## ScPtPdIn (F-43m)
DFT (PBEsol) results
remark: without LO-TO splitting
highest phonon wavenumber at q = 0 (without LO–TO splitting): 219 cm^-1

## SrZrSi2O7 (C2), on the lattice of SrZrGe2O7
r2SCAN meta-GGA results
remark: without LO-TO splitting
highest phonon wavenumber at q = 0 (without LO–TO splitting): 910 cm^-1